Calculated properties

bare Pd(111) following fluorine adsorption, 15.3 × 10¹⁴ cm⁻² F added, periodic surface cell, 0.79 nm² in area by r²SCAN+rVV10 (remark: a rebuilt layer, which a real surface needn't reach; from a provisional projection; its electronic state is in doubt; r2SCAN+rVV10's magnetism here may be an artefact) => mean ICOHP of the intact back bonds to Pd before the modification (surface Pd bonded to 1 F of the added atoms) -0.89 eV, mean ICOHP of the intact back bonds to Pd after the modification (surface Pd bonded to 1 F of the added atoms) -0.88 eV